Calculated properties

Within r2SCAN, Pr2SiO4(CN2) (space group No. 2) is found to have a phonon thermal conductivity κ_ph in the direction where it is highest, from the Boltzmann equation with r2SCAN at 300 K of 3.11 W m⁻¹ K⁻¹.